amorphous SiO₂ surface with an OH density of 4.1 nm⁻², bis(acetylacetonato)dicarbonylruthenium adsorbed on a full inhibitor layer of bis(dimethylamino)dimethylsilane (bound by SiMe2(NMe2)2 + H* → SiC4H12N* + C2H7N; 2.1 per nm²), less one molecule per cell,, supercell area 1.45 nm², p_gas = 10 Pa
functional: transition-state theory on ωB97M-V//r2SCAN+rVV10
remark: not checked against measurements; one patch of a glass that a learned potential made; the reference layer relaxed to a lower form; the slab has a lower form; with estimated vibrations
log10 of the equilibrium fractional coverage of the molecular (non-dissociated) precursor state at 250 °C, ignoring its reactions: -3.0